First-principles data

* elementary step NH(ads) + O(ads) → OH(ads) + N(ads) on Ru(0001): rev-vdW-DF2 (remark: not checked against measurements) reaction energy with each species adsorbed separately 0.55 eV
* the reaction CH2C(O)CHC(C)O* → CHC(O)CHC(C)O* + H* on Mo(111): r2SCAN+rVV10//rev-vdW-DF2 (remark: not checked against measurements) reaction energy with each species adsorbed separately 0.09 eV